DFT results

With r2SCAN on rescaled PBEsol geometries, we obtain for Ni (Fm-3m) (remark: not checked against measurements) a bulk ballistic conductance per unit area along [110] at 300 K of 1.70 ×10¹⁵ S/m².

Calculations on ScAl (Pm-3m) with RPBE on rescaled r2SCAN geometries (remark: not checked against measurements) yield a bulk ballistic conductance per unit area along [1-21] at 300 K of 0.384 ×10¹⁵ S/m².

Calculations on HfN (Fm-3m) with r²SCAN (remark: not checked against measurements) yield a bulk ballistic conductance per unit area along [100] at 300 K of 1.07 ×10¹⁵ S/m².

Calculations on Pd2Al3 (P-3m1) with PBEsol + non-self-consistent spin-orbit coupling on rescaled r2SCAN geometries (remark: not checked against measurements) yield a bulk ballistic conductance per unit area along [10-10] at 300 K of 0.567 ×10¹⁵ S/m².

With r²SCAN, we obtain for Al3Hf (I4/mmm) (D022 structure) (remark: not checked against measurements) a bulk ballistic conductance per unit area along [100] at 300 K of 0.521 ×10¹⁵ S/m².

Calculations on AuAl2 (Fm-3m) with PBEsol + non-self-consistent spin-orbit coupling on rescaled r2SCAN geometries (remark: not checked against measurements) yield a bulk ballistic conductance per unit area along [1-10] at 300 K of 0.666 ×10¹⁵ S/m².

With r²SCAN, we obtain for PtAl2 (Fm-3m) (remark: not checked against measurements) a bulk ballistic conductance per unit area along [100] at 300 K of 0.921 ×10¹⁵ S/m².